Computed values

Crystal	Case	Method	Remark	Initial-state O 1s binding-energy shift (relative to its element's mean in the defect-free film) [eV]	Initial-state O 1s binding-energy shift (relative to the same atom without the defect) [eV]
low-density amorphous InGaZnO4 (5.24 g/cm³)	O atom (bonded to 1 In, 1 Ga and 1 Zn; 3.79 Å from the defect) at an O vacancy holding one H (charge -1; as H on metal; the missing O was bonded to 2 In and 2 Zn; nearest metals Zn at 2.1 Å, In at 2.2 Å, In at 2.3 Å, Zn at 2.3 Å and Ga at 3.4 Å)	r²SCAN	not checked against measurements; a learned potential made the glass; it may ionize in a larger cell; metals trap two of the electrons, and in HSE06 such forms are almost never as stable as charge +1; without the cell's charged background, about 0.2 eV higher per unit of positive charge; with the core hole its sign may differ	-0.10	-0.14